Calculated properties

Within ωB97M-V/SMD//B3LYP-D4, SiF3–CH3 + H3PO4 (aqueous Si–C cleavage, low-k organosilicate cluster model) (3 further explicit waters, etchant at 1 mol/L, associative path) (remark: this method missed its lab check) is found to have an overall free-energy barrier ΔG‡ (25 °C, largest climb from the reactants or any earlier minimum) of 161.1 kJ/mol, a log10 of the reaction rate per bond in 1/s from the Eyring equation at 25 °C with 1 M etchant of -15.4 and an Eyring log(k2/M⁻¹ s⁻¹) per bond at 25 °C and infinite dilution of -15.4.
the reaction SiH2Cl2* → SiH2Cl* + Cl* on Si-terminated PtSi(011) (axes b < a < c) was studied in r2SCAN+rVV10//rev-vdW-DF2 (remark: not checked against measurements), where its reaction energy E_rxn, non-interacting separate adsorbates equals -1.58 eV.
Within r2SCAN, an In atom (bonded to 5 O; 3.49 Å from the defect) at an O vacancy (charge 0; the missing O was bonded to 2 In and 1 Ga; nearest metals In at 2.4 Å, In at 2.5 Å, Ga at 3.1 Å, Ga at 3.4 Å and In at 3.5 Å) in underdense amorphous InGaZnO4 of density 5.24 g/cm³ (remark: such values missed their lab check, which had only other elements; a learned potential made the glass; the sign means little, as η is near 1) is found to have a ¹¹⁵In C_Q of 183 MHz and an electric-field-gradient (EFG) asymmetry η of 0.99.
Within r2SCAN-D4//ωB97X-D3(BJ), dissociative electron capture by gaseous SiF2BrI to give SiFBrI + F⁻ (remark: not checked against measurements) is found to have a thermodynamic energy threshold E_thr at 0 K of 3.07 eV.
gaseous WHCl4⁻ (triplet, anion of: tetrachlorohydridotungsten) was studied in ωB97X-D3(BJ), where its Hirshfeld partial charge on tungsten equals 0.29 e, its Hirshfeld partial charge on hydrogen equals -0.09 e, its per-atom Cl Hirshfeld charge equals -0.30 e, its spin population (Hirshfeld) of the tungsten atom equals 1.63, its spin population (Hirshfeld) of the hydrogen atom equals 0.03 and its Hirshfeld atomic spin population of each Cl equals 0.09.
MoCp adsorbed on Si-terminated Mo3Si(110) was studied in optB88-vdW//rev-vdW-DF2 (remark: the same calculation in rev-vdW-DF2 missed its lab check), where its formation energy relative to Mo(s), CH4(g) and H2(g) equals 4.24 eV.
CH2CO adsorbed on W(110) was studied in detailed balance with unit sticking on rev-vdW-DF2 (remark: this method missed its lab check on binding energies), where its base-10 logarithm of the desorption rate constant in s⁻¹ at 200 °C equals -13.1, its base-10 logarithm of the desorption rate constant in s⁻¹ at 300 °C equals -7.7 and its base-10 logarithm of the desorption rate constant in s⁻¹ at 400 °C equals -3.9.
adsorption structure of Cl2 on unterminated cubic TaN(100), distorted (coverage 0.65 per nm², reacted: split into 2 × Cl (on Ta), 1 Cl-Cl bond opened) was studied in r2SCAN+rVV10 (remark: the thin slab distorts; the surface is metastable, as it has a lower form), where its shortest adsorbate–surface Cl–Ta distance equals 2.35 Å.
Within r2SCAN+rVV10, a substrate-free Hf0.5Zr0.5O2 film 3 cation layers thick, cut parallel to the (111) plane of the non-polar Pbcn crystal (indexed on a 4.9 × 5.7 × 5.2 Å cell, Hf and Zr in alternate planes, bare) (remark: not checked against measurements; it may have no barrier to the lower form; only metastable) is found to have a mean cation–O bond length for 2-coordinate O on the higher-vacuum-level side of 1.98 Å, a ⟨q_Bader⟩ of O bound to 2 cations at the higher-E_vac surface of -1.26 e, a mean cation–O bond length for 3-coordinate O on the higher-vacuum-level side of 2.13 Å and a ⟨q_Bader⟩ of O bound to 3 cations at the higher-E_vac surface of -1.36 e.
The reaction Hf(NEtMe)4 → C12H31HfN4* + H* (by C-H scission; Hf(NEtMe)4 = tetrakis(ethylmethylamido)hafnium) at a full inhibitor layer of butanethiol (bound by BuSH → C4H9S* + ½ H2; 5.7 per nm²), less one molecule per cell, on clean Ru(0001) (1.57 nm² cell, gas at 10 Pa) was studied in transition-state theory on r2SCAN+rVV10 (remark: not checked against measurements; with estimated vibrations), where its kB T² d ln k/dT for the reaction from the adsorbed state at 250 °C equals 1.62 eV, its log10 A (s⁻¹), reaction from the adsorbed state, 250 °C equals 9.7, its common logarithm of the forward reaction rate coefficient (per second, from the adsorbed state) at 250 °C equals -5.9, its common logarithm of the rate coefficient for the reverse process (per second) at 250 °C equals 7.6 and its log10 of the reactive sticking probability at 250 °C equals -20.3.
A phosphorus interstitial defect (P_i) in wurtzite GaN in P63mc was studied in HSE06 (remark: a lower state may be missing; this method missed its lab check), where its lower end of the stable charge-state range equals -1 e.
dissociative ionization of gaseous IrClBr2 into IrBr2 + Cl⁺ + 2 e⁻ by electron impact was studied in ωB97M-V//ωB97X-D3(BJ) (remark: not checked against measurements), where its thermodynamic energy threshold E_thr at 0 K equals 15.40 eV.